DFT results

We ran r2SCAN+rVV10 on C5H9N3 [P21/c] and found that its mean Bader basin volume (C) is 7.1 Å³, its mean Bader basin volume (H) is 5.5 Å³ and its mean Bader basin volume (N) is 13.2 Å³.

We ran r2SCAN on MgFeRh4Zn2 [P4/mmm] and found that its states at the Fermi level per eV per atom of its element (Fe 3d) is 0.31, its states at the Fermi level per eV per atom of its element (Rh 4d) is 0.52 and its states at the Fermi level per eV per atom of its element (Zn 3d) is 0.015.

When Sr4MnF10 [I4/m] is calculated with r2SCAN+U, the electron effective mass is 0.56 m_e.

When SiS2-type BeCl2 is calculated with r2SCAN+rVV10, the bulk over shear modulus is 1.65, the longitudinal sound speed is 3.47 km/s, the transverse sound speed is 2.01 km/s, the mean sound speed is 2.23 km/s, the Debye temperature is 238 K and the minimum lattice thermal conductivity is 0.54 W/(m K).

We ran r2SCAN+rVV10 on C9H6Cu3O9 [P21/m] and found that its elastic constant (C44) is 45.2 GPa, its elastic constant (C55) is 29.6 GPa, its elastic constant (C66) is 10.2 GPa, its elastic constant (C15) is 13.1 GPa, its elastic constant (C25) is 3.5 GPa and its elastic constant (C35) is 51.2 GPa.

We ran r2SCAN+rVV10 on LaPS4 [P21/m] and found that its electron density of states mass is 0.71 m_e, its effective density of conduction states at 300 K is 1.5e+19 per cm³, its distance to the next conduction band is 0.82 eV, its hole mass is 1.5 m_e, its hole density of states mass is 2.2 m_e and its effective density of valence states at 300 K is 8e+19 per cm³.

When La4SiPSe2 [P2/m] is calculated with r2SCAN+rVV10, the mean Bader basin volume (La) is 23.3 Å³, the mean Bader basin volume (Si) is 35.2 Å³, the mean Bader basin volume (P) is 33.1 Å³ and the mean Bader basin volume (Se) is 34.2 Å³.

When NaMgNpBr6 [P-31c] is calculated with r2SCAN+U, the energy above hull is 37 meV/atom and the density is 4.41 g/cm³.

When Hf4C2SbAs [P-6m2] is calculated with r2SCAN, the plasma frequency is 3.81 eV, the rms Fermi velocity is 4.01 ×10⁵ m/s, the resistivity times mean free path is 15.0 ×10⁻¹⁶ Ω m², the lowest plasma frequency is 1.98 eV, the highest plasma frequency is 4.45 eV and the resistivity times mean free path along best axis is 11.4 ×10⁻¹⁶ Ω m².

We ran r2SCAN+rVV10 on C4H2ClN3O2 [Pna21] and found that its nearest neighbours (C–H) is 1.08 Å, its nearest neighbours (O–N) is 1.22 Å, its nearest neighbours (C–N) is 1.33 Å, its nearest neighbours (C–C) is 1.38 Å and its nearest neighbours (C–Cl) is 1.72 Å.

We ran r2SCAN on Pd4Cu3Si [I4/mmm] and found that its mean Bader basin volume (Pd) is 15.4 Å³, its mean Bader basin volume (Cu) is 10.8 Å³ and its mean Bader basin volume (Si) is 11.2 Å³.

We ran r2SCAN shifted to the HSE06 gap + spin-orbit coupling on NaPbCl3 [Cmcm] and found that its onset of direct absorption at 1 per μm is 3.83 eV, its computed onset above band gap is 0.31 eV, its onset of direct absorption at 10 per μm is 4.04 eV, its direct absorption at 589 nm is 0.00 per μm and its efficiency of an ideal solar cell 0.5 μm thick by direct absorption is 0.2 %.

We ran r2SCAN on LaYPdAg [F-43m] and found that its mean Bader charge (La) is 1.36 e, its mean Bader charge (Y) is 1.60 e, its mean Bader charge (Pd) is -1.68 e and its mean Bader charge (Ag) is -1.28 e.

When Ca4Au3In [Pmm2] is calculated with r2SCAN, the reflectance (450 nm) is 41 %, the reflectance (550 nm) is 55 %, the reflectance (633 nm) is 67 % and the reflectance (650 nm) is 69 %.

When TlCeS2 [R-3m] is calculated with r2SCAN+rVV10, the energy above hull is 0.0 meV/atom, the cohesive energy is 4.89 eV/atom, the density is 6.03 g/cm³ and the formation energy with spin-orbit coupling is -1.636 eV/atom.

We ran r2SCAN on Ru4Ir3 [P63/m] and found that its states at the Fermi level per eV per atom of its element (Ru 4d) is 0.76 and its states at the Fermi level per eV per atom of its element (Ir 5d) is 0.66.

We ran r2SCAN on VW2Mo3 [Cmmm] and found that its field gradient Vzz (V) is 0.84 ×10²¹ V/m², its field gradient's asymmetry (V) is 0.75, its quadrupole coupling size (V) is 1.06 MHz, its highest NQR line (V) is 0.214 MHz, its field gradient Vzz (W) is 2.07 ×10²¹ V/m² and its field gradient's asymmetry (W) is 0.43.

We ran r2SCAN on SrRuOsP2 [I-4m2] and found that its absorption of a small sphere in water (400 to 700 nm) is 16 μm²/μm³ and its absorption of a small sphere in water (700 to 1350 nm) is 6.7 μm²/μm³.

We ran r2SCAN+rVV10 on C24H27N3O8SZn [P1] and found that its electron density of states mass is 7.5 m_e, its effective density of conduction states at 300 K is 5.1e+20 per cm³, its distance to the next conduction band is 1.38 eV, its hole mass is 14 m_e, its hole density of states mass is 9.8 m_e and its effective density of valence states at 300 K is 7.7e+20 per cm³.

We ran r2SCAN+rVV10 on AuSn2Sb [R3m] and found that its volume is 31.6 Å³/atom.

We ran r2SCAN+U+rVV10 on KNa2MnBr6 [P1] and found that its magnetic moment is 0.40 μB/atom.

When YCu6In6 [Immm] is calculated with r2SCAN, the interband ε2 (0.5 eV) is 67, the interband ε2 (0.75 eV) is 46, the interband ε2 (1 eV) is 38, the interband ε2 (1.25 eV) is 30, the interband ε2 (1.5 eV) is 27 and the interband ε2 (2 eV) is 29.

When ZnNiF5 [P21/c] is calculated with r2SCAN+U shifted to the HSE06 gap, the onset of direct absorption at 1 per μm is 3.21 eV, the computed onset above band gap is 0.04 eV, the onset of direct absorption at 10 per μm is 3.67 eV, the direct absorption at 589 nm is 0.00 per μm and the efficiency of an ideal solar cell 0.5 μm thick by direct absorption is 2.6 %.

When Ba2AmTaO6 [R-3] is calculated with r2SCAN, the energy above hull is 0.0 meV/atom, the cohesive energy is 6.40 eV/atom, the density is 8.41 g/cm³ and the formation energy with spin-orbit coupling is -3.280 eV/atom.